{"compound": "hexagonal ordered Mg0.5Zn1.5Pt", "space_group": "P6/mmm, No. 191", "method": "r2SCAN", "permittivity at 633 nm (ε1)": -9.5, "permittivity at 633 nm (ε2)": 14}
{"compound": "orthorhombic Ti5Ru6Ga", "space_group": "Immm, No. 71", "method": "r2SCAN", "permittivity at 633 nm (ε1)": 21, "permittivity at 633 nm (ε2)": 32}
{"compound": "trigonal Ti2NH", "space_group": "P3m1, No. 156", "method": "r2SCAN", "permittivity at 633 nm (ε1)": -2.8, "permittivity at 633 nm (ε2)": 22}
{"compound": "rhombohedral Y2Ru3Pd", "space_group": "R-3m, No. 166", "method": "r2SCAN", "permittivity at 633 nm (ε1)": -10, "permittivity at 633 nm (ε2)": 34}
{"compound": "Ta3W4", "space_group": "I4/mmm", "method": "r2SCAN", "permittivity at 633 nm (ε1)": -1.1, "permittivity at 633 nm (ε2)": 22}
{"compound": "monoclinic ScTa2NbC4", "space_group": "P2/m, No. 10", "method": "r2SCAN", "permittivity at 633 nm (ε1)": 2.9, "permittivity at 633 nm (ε2)": 7.2}
{"compound": "tetragonal MgNbIr2", "space_group": "P4/mmm, No. 123", "method": "r2SCAN", "permittivity at 633 nm (ε1)": -2.2, "permittivity at 633 nm (ε2)": 22}
{"compound": "Sr2CuAu", "space_group": "P21/m", "method": "r2SCAN", "permittivity at 633 nm (ε1)": -3.3, "permittivity at 633 nm (ε2)": 12}
{"compound": "triclinic RhRuTe6", "space_group": "P-1, No. 2", "method": "r2SCAN+rVV10", "permittivity at 633 nm (ε1)": 9.5, "permittivity at 633 nm (ε2)": 24}
{"compound": "tetragonal KNb4O5F", "space_group": "P4/mmm, No. 123", "method": "r2SCAN", "permittivity at 633 nm (ε1)": 9.7, "permittivity at 633 nm (ε2)": 12}
{"compound": "hexagonal Y3RhPtIn3Ge", "space_group": "P-6, No. 174", "method": "r2SCAN", "permittivity at 633 nm (ε1)": 3.6, "permittivity at 633 nm (ε2)": 22}
{"compound": "Sr2Sc4As3O2", "space_group": "I4/mmm", "method": "r2SCAN", "permittivity at 633 nm (ε1)": 3.1, "permittivity at 633 nm (ε2)": 2.7}